Computed values

HfOZr₃ [Pm3̄m] | r²SCAN | density ρ 8.34 g/cm^3 | energy above the convex hull of competing phases 38 meV atom⁻¹ | cohesive energy 6.44 eV per atom | N(EF) 0.68 per eV per atom
La3Ga3Ir2O12 [Ia-3d] | r²SCAN | density ρ 7.66 g/cm^3 | energy above the convex hull of competing phases 72 meV atom⁻¹ | cohesive energy 5.80 eV per atom